First-principles data

crystal, space group, system, method, remark, result
ordered Mg₀.₅Cd₀.₅Te₀.₂₅Se₀.₇₅, #5, sulfur in an interstitial position, r2SCAN+rVV10, -, single-atom sulfur binding energy in the host -0.80 eV; excess volume of the cell with one added S atom over the pristine cell 16.4 Å3; total magnetic moment of the cell with one extra S atom relative to the pristine cell 0.00 μB
Sc₃GeN₂, #194, sulfur in an interstitial position, r2SCAN, -, single-atom sulfur binding energy in the host -0.30 eV; excess volume of the cell with one added S atom over the pristine cell 12.4 Å3; total magnetic moment of the cell with one extra S atom relative to the pristine cell 0.00 μB
GaGe₂Sb, #122, sulfur in an interstitial position, r2SCAN+rVV10, with the framework broken, single-atom sulfur binding energy in the host -0.73 eV
ordered Hg₀.₇₅Cd₀.₂₅Te, #215, sulfur in an interstitial position, r2SCAN+rVV10, -, single-atom sulfur binding energy in the host -0.92 eV; excess volume of the cell with one added S atom over the pristine cell 0.8 Å3; total magnetic moment of the cell with one extra S atom relative to the pristine cell 0.00 μB
MgB₉N, #166, sulfur in an interstitial position, r2SCAN, -, single-atom sulfur binding energy in the host -4.49 eV; excess volume of the cell with one added S atom over the pristine cell 15.7 Å3; total magnetic moment of the cell with one extra S atom relative to the pristine cell 0.00 μB
Ti₃Cu₂, #139, sulfur in an interstitial position, r2SCAN, -, single-atom sulfur binding energy in the host 2.55 eV; excess volume of the cell with one added S atom over the pristine cell 19.0 Å3; total magnetic moment of the cell with one extra S atom relative to the pristine cell 0.40 μB
Ti₅VC₆, #12, sulfur in an interstitial position, r2SCAN, "with one C atom pushed out of its site, with the framework broken", single-atom sulfur binding energy in the host -2.67 eV
Zr₇O₈N₄, #1, sulfur in an interstitial position, r2SCAN, with the framework broken, single-atom sulfur binding energy in the host -3.02 eV
Ti₄Ta₂C₅, #12, sulfur in an interstitial position, r2SCAN, -, single-atom sulfur binding energy in the host 0.78 eV; excess volume of the cell with one added S atom over the pristine cell 11.0 Å3; total magnetic moment of the cell with one extra S atom relative to the pristine cell 0.00 μB
Sr₅La₅CuNi₄O₂₀, #1, sulfur in an interstitial position, r2SCAN, -, single-atom sulfur binding energy in the host -2.03 eV; excess volume of the cell with one added S atom over the pristine cell 38.6 Å3; total magnetic moment of the cell with one extra S atom relative to the pristine cell 4 μB
Ti3SiN2, P63/mmc, interstitial S, r2SCAN, "with one N atom pushed out of its site, with the framework broken", single-atom sulfur binding energy in the host -1.76 eV
Co₄Ni₁₅Ge, #123, sulfur in an interstitial position, r2SCAN, -, single-atom sulfur binding energy in the host -1.99 eV; excess volume of the cell with one added S atom over the pristine cell 17.7 Å3; total magnetic moment of the cell with one extra S atom relative to the pristine cell -2.24 μB